Computed values

ordered Hf$_{0.5}$Zr$_{0.5}$Se$_{1.75}$Te$_{0.25}$ [Pm], ε_[100] = -0.75%, uniaxial by HSE06+D3 => volume per atom 26.4 A^3/atom
AsLaPd [P$\bar{6}$m2] by LDA => volume per atom 21.3 A^3/atom